## cubic SnBaO3
G₀W₀@r²SCAN results
calculated minimum direct gap minus fundamental gap from G0W0, excluding exciton binding: 0.46 eV

## tetragonal Al2MgGeN4 (No. 121)
G₀W₀@r²SCAN results
calculated minimum direct gap minus fundamental gap from G0W0, excluding exciton binding: 0.00 eV

## rosiaite-type SrSb2O6
G₀W₀@r²SCAN results
calculated minimum direct gap minus fundamental gap from G0W0, excluding exciton binding: 0.26 eV

## CdGe2O5 (P-1)
G₀W₀@r²SCAN results
calculated minimum direct gap minus fundamental gap from G0W0, excluding exciton binding: 0.17 eV

## Y2Ge2O7 (P43212)
G₀W₀@r²SCAN results
calculated minimum direct gap minus fundamental gap from G0W0, excluding exciton binding: 0.00 eV

## orthorhombic FeSi2
G₀W₀@r²SCAN results
calculated minimum direct gap minus fundamental gap from G0W0, excluding exciton binding: 0.01 eV

## tetragonal ZrMgN2 (No. 141)
G₀W₀@r²SCAN results
calculated minimum direct gap minus fundamental gap from G0W0, excluding exciton binding: 0.00 eV

## orthorhombic Cd2SrCl6 (No. 60)
G₀W₀@r²SCAN results
calculated minimum direct gap minus fundamental gap from G0W0, excluding exciton binding: 0.00 eV

## hexagonal Ca3SbBO3 (No. 194)
G₀W₀@r²SCAN results
calculated minimum direct gap minus fundamental gap from G0W0, excluding exciton binding: 0.22 eV

## orthorhombic HfCs2O3 (No. 63)
G₀W₀@r²SCAN results
calculated minimum direct gap minus fundamental gap from G0W0, excluding exciton binding: 0.02 eV

## orthorhombic BiSb3S6 (No. 26)
G₀W₀@r²SCAN results
calculated minimum direct gap minus fundamental gap from G0W0, excluding exciton binding: 0.00 eV

## monoclinic MgBa2O3 (No. 15)
G₀W₀@r²SCAN results
calculated minimum direct gap minus fundamental gap from G0W0, excluding exciton binding: 0.00 eV

## Sr2PbO4 (Pbam)
G₀W₀@r²SCAN results
calculated minimum direct gap minus fundamental gap from G0W0, excluding exciton binding: 0.09 eV

## orthorhombic In2MgO4 (No. 74)
G₀W₀@r²SCAN results
calculated minimum direct gap minus fundamental gap from G0W0, excluding exciton binding: 0.00 eV

## orthorhombic NaNdC2O6 (No. 26)
G₀W₀@r²SCAN results
remark: 4f levels left out
calculated minimum direct gap minus fundamental gap from G0W0, excluding exciton binding: 0.03 eV

## hexagonal Sr3SbBO3 (No. 194)
G₀W₀@r²SCAN results
calculated minimum direct gap minus fundamental gap from G0W0, excluding exciton binding: 0.05 eV

## Na3VO4 (Pmn21)
G₀W₀@r²SCAN results
calculated minimum direct gap minus fundamental gap from G0W0, excluding exciton binding: 0.05 eV

## ordered inverse spinel SnZn2O4 (No. 91)
G₀W₀@r²SCAN results
calculated minimum direct gap minus fundamental gap from G0W0, excluding exciton binding: 0.00 eV

## monoclinic V2ErNa3O8 (No. 14)
G₀W₀@r²SCAN results
remark: 4f levels left out
calculated minimum direct gap minus fundamental gap from G0W0, excluding exciton binding: 0.05 eV

## monoclinic WBa2O3F4 (No. 9)
G₀W₀@r²SCAN results
calculated minimum direct gap minus fundamental gap from G0W0, excluding exciton binding: 0.00 eV